Computed values

1. gas-phase dissociation Ir(Me-amd)(C2H4) → Ir(C2H4) + Me-amd, Me-amd: N,N'-dimethylacetamidinato: B2GP-PLYP-D3(BJ)//ωB97X-D3(BJ) (remark: not checked against measurements) bond dissociation energy at 0 K 3.82 eV
2. gas-phase dissociation AlMe(NMe3) → Al(NMe3) + CH3: ωB97M-V//ωB97X-D3(BJ) (remark: not checked against measurements) bond dissociation energy at 0 K 3.08 eV